Computed values

Within r2SCAN+rVV10, atomic O adsorbed on β-Si3N4(0001) with 6.0 Si-H and 6.0 NH per nm² (adsorbate loading of 0.67 per nm²) (remark: not checked against measurements; at best metastable, as a reacted form is lower in r2SCAN+rVV10; a bond of the surface opens) is found to have an energy of adsorption, negative when adsorption is favorable of -2.61 eV and an adsorption energy per half O2 molecule consumed, free O2 as reference of 0.22 eV.
Within r2SCAN+rVV10, HCl adsorbed on silicon (100)-(2×1) terminated with one F per dimer atom (intact molecule, surface coverage 0.85 nm^-2) (remark: not checked against measurements) is found to have an energy of adsorption, negative when adsorption is favorable of -0.24 eV.